Simulation summary

1. α-cristobalite SiO2(101) at a hydroxyl coverage of 4.9 nm⁻² (one OH per silanol Si), reaction O-H* + GeF4 → O-GeF3* + HF (first ligand exchange), A_cell = 1.63 nm²: HSE06-D3(BJ)//r²SCAN+rVV10 (remark: r2SCAN+rVV10 missed its lab check on barriers; the saddle covers only part of the step) reaction barrier with respect to the adsorbed initial state 0.52 eV, barrier height measured from the separated reactants -0.01 eV, overall barrier for reaction and desorption, taken as the largest uphill energy difference from any earlier to any later state 0.52 eV